Calculated properties

formula; space group; functional; perceptual lightness L*; a* coordinate in CIELAB color space; color parameter b*; C* (CIELAB color)
AgGeTe2; Pmn21; r2SCAN+rVV10; 67; 1; 3; 3